Calculated properties

| Crystal | Symmetry | Case | Functional | Remark | Result |
|---|---|---|---|---|---|
| Ti6MoCu | Pmmm | - | DFT (LDA) | - | electronic density of states near the Fermi level (within about 0.4 eV) 1.357 states/eV per atom |
| LaMnAl6 | P4/mmm | spins alternating (001) planes | DFT (PBEsol) | - | electronic density of states near the Fermi level (within about 0.4 eV) 0.532 states/eV per atom; maximum local spin moment 2.334 μB; ΔE vs. FM start 18.87 meV per Mn atom |
| Pb3ZrTiRuO9 | Amm2 | - | DFT (r2SCAN) | - | electronic density of states near the Fermi level (within about 0.4 eV) 0.120 states/eV per atom; spin polarization around the Fermi energy -92.10 %; maximum local spin moment 1.214 μB |
| Lu2Zn3Si | Fmmm | on the lattice of Sc2Zn3Si | r²SCAN+SOC | - | electronic density of states near the Fermi level (within about 0.4 eV) 0.436 states/eV per atom |
| VMo2PtTe8 | P2/m | - | LDA (VWN) | - | electronic density of states near the Fermi level (within about 0.4 eV) 0.678 states/eV per atom; spin polarization around the Fermi energy 17.55 %; maximum local spin moment 1.419 μB |
| MoSi3C4 | Fmm2 | Amm2 order | vdW-DF | - | electronic density of states near the Fermi level (within about 0.4 eV) 0.514 states/eV per atom |
| CrRhPd6 | P4/mmm | - | DFT (r2SCAN) | doubtful | electronic density of states near the Fermi level (within about 0.4 eV) 1.339 states/eV per atom; maximum local spin moment 3.448 μB |
| Hf2ZrCo9 | R-3m | - | DFT (r2SCAN) | - | electronic density of states near the Fermi level (within about 0.4 eV) 1.419 states/eV per atom |
| ZrNbIr10 | C2/m | - | r²SCAN+SOC | - | electronic density of states near the Fermi level (within about 0.4 eV) 0.720 states/eV per atom |
| Co3GaAl2 | I4/mmm | ordered I4/mmm structure with 67% unlike-atom pairs | DFT (r2SCAN) | - | electronic density of states near the Fermi level (within about 0.4 eV) 0.498 states/eV per atom; E − E(P4/mmm ordering) 0.730 meV/atom |
| Ta6CrMo5 | Immm | +3% biaxial strain in the (010) plane, other dimensions held | DFT (PBEsol) | - | electronic density of states near the Fermi level (within about 0.4 eV) 0.878 states/eV per atom; energy relative to the unstrained structure 46.93 meV/atom; half-trace of the in-plane stress tensor (compression negative) 14.58 GPa |
| MoAu5 | P2/m | +1.6% biaxial strain in the (001) plane | DFT (LDA) | - | electronic density of states near the Fermi level (within about 0.4 eV) 0.918 states/eV per atom; maximum local spin moment 0.701 μB |
| Au2Co2TeO6 | C2/m | under biaxial strain of +4.5% in the (010) plane | MS2 | - | electronic density of states near the Fermi level (within about 0.4 eV) 0.056 states/eV per atom; spin polarization around the Fermi energy 28.64 %; maximum local spin moment 2.675 μB |
| Ni6Mn5Fe | C2/m | - | DFT (PBEsol) | doubtful | electronic density of states near the Fermi level (within about 0.4 eV) 1.387 states/eV per atom; spin polarization around the Fermi energy 4.30 %; maximum local spin moment 2.320 μB |
| AgAuGa2Se8 | P-1 | - | hybrid DFT (HSE06) | - | electronic density of states near the Fermi level (within about 0.4 eV) 0.288 states/eV per atom |
| Sc8Si2N2Se3S | C2/m | - | DFT (PBEsol) | - | electronic density of states near the Fermi level (within about 0.4 eV) 0.334 states/eV per atom |